Calculated properties

Crystal & Space group & System & Method & Result \\
\hline
trigonal CoRuAcO6 & P312 & under biaxial strain of -3% in the (10-10) plane, other dimensions fixed & GGA-PBEsol & density of states within about 0.2 eV of the Fermi level 0.520 states/eV per atom; spin polarisation near the Fermi level 40.78 %; largest spin moment on one atom 1.136 μB; energy relative to the unstrained cell 24.37 meV/atom; mean in-plane stress, positive in tension -10.16 GPa \\
monoclinic W3HfC2N2 & C2/m & - & GGA-PBEsol & density of states within about 0.2 eV of the Fermi level 0.244 states/eV per atom \\
tetragonal IrTi5 & P4/mmm & - & r²SCAN & density of states within about 0.2 eV of the Fermi level 1.135 states/eV per atom; energy relative to the C2/m structure 34.10 meV/atom \\
tetragonal Mo5VSi2 & P-4m2 & with the lattice vectors of VMo5Ge2 & HSE & density of states within about 0.2 eV of the Fermi level 0.392 states/eV per atom \\
monoclinic In2CuAu2 & C2/m & - & GGA-PBEsol & density of states within about 0.2 eV of the Fermi level 0.297 states/eV per atom \\
rock-salt YSe & - & at a pressure of 1.5 GPa & rSCAN & density of states within about 0.2 eV of the Fermi level 0.479 states/eV per atom; mean Fermi velocity 8.750 10⁵ m/s \\
tetragonal Ga5FeOs4 & P4/mmm & -0.8% biaxial strain parallel to (110) & GGA-PBEsol & density of states within about 0.2 eV of the Fermi level 0.825 states/eV per atom; spin polarisation near the Fermi level -15.36 %; largest spin moment on one atom 0.975 μB; energy relative to the unstrained cell 2.462 meV/atom; mean in-plane stress, positive in tension -3.662 GPa \\
tetragonal SnAg3Pt4 & I4/mmm & - & GGA-PBEsol & density of states within about 0.2 eV of the Fermi level 0.344 states/eV per atom; shear modulus (Hill average) 53.84 GPa; Young's modulus (Hill average) 147.5 GPa; elastic constant C11 240.1 GPa; elastic constant C12 153.1 GPa; elastic constant C13 172.1 GPa \\